| Formula | Symmetry | System | Theory | Result |
|---|---|---|---|---|
| UNi2Al3 | Cmmm | neutral Ni-on-U antisite, 36-atom cell | PBEsol | density of states within about 0.4 eV of the Fermi energy 1.150 states/eV per atom; spin polarization near the Fermi level 8.23 %; net spin magnetisation per cell 1.527 Bohr magnetons; largest atomic spin magnetic moment 1.617 Bohr magnetons |
| AuSnBi2 | Pmmn | (100) surface, 3.9 Å film | PBEsol | computed energy gap 0.00 eV |
| ZnCaGe | P-6m2 | - | PBEsol | formation energy -0.54 eV atom⁻¹ |
| SnIn3Cu4 | Pmm2 | gallium at the indium position (GaIn) (site 2 of 3), substituted fraction x = 1/12 | r²SCAN | substitutional energy 0.13 eV |